Q: What does DFT (r2SCAN) give for CaGe2 (P63mc)?
A: The density is 4.37 g/cm³, the energy above competing phases is -43 meV/atom, the cohesive energy is 3.84 eV/atom and the states at Fermi level is 0.09 per eV per atom.

Task: estimate the DFT (r2SCAN) result for rock-salt lanthanum monoselenide (#225).
Answer: shear modulus 34 GPa and Young's modulus 88 GPa